Simulation summary

Calculations on S on Si's site in 4H-SiC (P63mc) (4H polytype, charge -1, spin 1/2, on the quasi-cubic site of Si, about Cs symmetry, nucleus: C with 3 Si at 1.86 to 1.88 Å and 1 S at 1.92 Å, with the most spin, mean of 2 alike) with PBEsol on HSE06 geometries yield an A_iso(¹³C) of 95.6 MHz, a dipolar ¹³C hyperfine coupling constant T (A∥ = a_iso + 2T) of 13.7 MHz and a site spin magnetisation (Voronoi-cell integration) of 0.163 electrons.